Computed values

HISS predicts that a film, in (110) orientation, of Al<sub>4</sub>CoIr<sub>5</sub> (roughly 8 Å in thickness, outermost Co sites occupied by Rh) has a density of states within about 0.2 eV of the Fermi energy of 0.291 states/eV per atom, a spin polarisation of the electronic states near the Fermi level of -21.58 % and a largest on-site spin moment of 2.553 Bohr magnetons.

PBEsol gives a monoclinic Cr<sub>3</sub>O<sub>8</sub>Zn<sub>2</sub>(100) slab (space group #12) (4.7 Å thick) a density of states within about 0.2 eV of the Fermi energy of 0.566 states/eV per atom, a spin polarisation of the electronic states near the Fermi level of 100 % and a largest on-site spin moment of 1.795 Bohr magnetons.

r2SCAN gives a monoclinic GaNi<sub>8</sub>Pt<sub>2</sub>(100) slab (space group #12) (12.3 Å thick) a density of states within about 0.2 eV of the Fermi energy of 0.927 states/eV per atom, a spin polarisation of the electronic states near the Fermi level of -60.08 % and a largest on-site spin moment of 0.769 Bohr magnetons.

HISS predicts that a tetragonal Al<sub>5</sub>Co<sub>4</sub>Pd(110) slab (space group #123) (4.0 Å thick) (remark: doubtful) has a density of states within about 0.2 eV of the Fermi energy of 0.361 states/eV per atom.

r2SCAN predicts that an orthorhombic Co<sub>3</sub>NiPd(010) slab (space group #63) (11.2 Å thick) has a density of states within about 0.2 eV of the Fermi energy of 0.746 states/eV per atom, a spin polarisation of the electronic states near the Fermi level of -62.06 % and a largest on-site spin moment of 2.025 Bohr magnetons.

r2SCAN+SOC predicts that a tetragonal Nb<sub>2</sub>Ru<sub>3</sub>Ti(101) slab (space group #123) (11.6 Å thick) has a density of states within about 0.2 eV of the Fermi energy of 0.609 states/eV per atom.

HSE12s+SOC gives orthorhombic Al<sub>5</sub>LaNi<sub>2</sub> (space group #71) a density of states within about 0.2 eV of the Fermi energy of 0.280 states/eV per atom.

PBEsol gives an orthorhombic Hf<sub>3</sub>Pt<sub>2</sub>Sc(110) slab (space group #26) (7.9 Å thick) a density of states within about 0.2 eV of the Fermi energy of 0.959 states/eV per atom.

PBEsol gives a monoclinic BaCa<sub>8</sub>Sr<sub>4</sub>(100) slab (space group #12) (6.3 Å thick) a density of states within about 0.2 eV of the Fermi energy of 1.382 states/eV per atom.

r2SCAN predicts that a tetragonal AlMoSb(100) slab (space group #107) (6.9 Å thick) has a density of states within about 0.2 eV of the Fermi energy of 0.981 states/eV per atom.

HSE06 predicts that a monoclinic Ba<sub>4</sub>Ca<sub>2</sub>Sr<sub>3</sub>(110) slab (space group #12) (12.5 Å thick) (remark: doubtful) has a density of states within about 0.2 eV of the Fermi energy of 1.122 states/eV per atom.

TM gives Ta3C2 (space group R-3c) a density of states within about 0.2 eV of the Fermi energy of 0.472 states/eV per atom.

vdW-DF3-opt1 predicts that rhombohedral C<sub>2</sub>Nb<sub>2</sub>Ta (space group #166) has a density of states within about 0.2 eV of the Fermi energy of 0.385 states/eV per atom.

optB86b-vdW predicts that the (101) surface of Ru2IrSi3 (space group P4/mmm) (11.2 Å film) has a density of states within about 0.2 eV of the Fermi energy of 0.345 states/eV per atom.

HSE06 predicts that a monoclinic Nb<sub>10</sub>Ti(001) slab (space group #12) (12.3 Å thick) has a density of states within about 0.2 eV of the Fermi energy of 1.046 states/eV per atom.

r2SCAN predicts that a tetragonal Ga<sub>2</sub>Pt<sub>7</sub>Sn(100) slab (space group #139) (4.0 Å thick) (remark: doubtful) has a density of states within about 0.2 eV of the Fermi energy of 0.477 states/eV per atom.

LDA predicts that tetragonal FeNiZn<sub>2</sub> (space group #123) has a density of states within about 0.2 eV of the Fermi energy of 0.541 states/eV per atom, a Fermi-surface average of v<sub>F</sub> of 4.185 10⁵ m/s, a spin polarisation of the electronic states near the Fermi level of -41.42 % and a largest on-site spin moment of 2.395 Bohr magnetons.

OFR2 gives a tetragonal Ir<sub>4</sub>Mg(110) slab (space group #87) (17.2 Å thick) a density of states within about 0.2 eV of the Fermi energy of 0.793 states/eV per atom.

PBEsol gives Ta5Mo3 (space group C2/m) a density of states within about 0.2 eV of the Fermi energy of 0.790 states/eV per atom, a Hill-averaged shear modulus G<sub>H</sub> of 84.05 GPa, a polycrystalline Young's modulus (Hill) of 225.1 GPa, a Hill-averaged Poisson ratio of 0.339, an isotropic aggregate V<sub>P</sub> of 4.818 km/s and an isotropic aggregate V<sub>S</sub> of 2.379 km/s.

HSE06 predicts that the (010) surface of In3Se2S2 (space group C2/m) (5.8 Å film) has a density of states within about 0.2 eV of the Fermi energy of 0.201 states/eV per atom.

r2SCAN gives a monoclinic Mo<sub>6</sub>Ta<sub>2</sub>W(001) slab (space group #12) (9.8 Å thick) a density of states within about 0.2 eV of the Fermi energy of 0.750 states/eV per atom.

PBEsol predicts that the (10-10) surface of Ca2Au6Sb (space group P-3m1) (11.0 Å film) has a density of states within about 0.2 eV of the Fermi energy of 0.344 states/eV per atom.

LDA gives a rhombohedral Nb<sub>3</sub>Ta<sub>4</sub>(0001) slab (space group #166) (13.2 Å thick) a density of states within about 0.2 eV of the Fermi energy of 1.216 states/eV per atom.

PBEsol gives a tetragonal Bi<sub>2</sub>RhY(100) slab (space group #129) (6.8 Å thick) a density of states within about 0.2 eV of the Fermi energy of 0.506 states/eV per atom.